Simulation summary

## wurtzite BeO [P63mc], +2.4% biaxial strain in the (10-10) plane, other dimensions held
GGA-PBEsol results
remark: without LO-TO splitting
top optical phonon: 840 cm-1
expt.: unstrained BeO (bromellite, P63mc): highest zone-centre phonon 1097 cm⁻¹ (Raman)

## Bi$_2$NiAlO$_6$ [P4/mmm]
SevenNet-l3i5 (machine-learned potential) results
remark: without LO-TO splitting
top optical phonon: 657 cm-1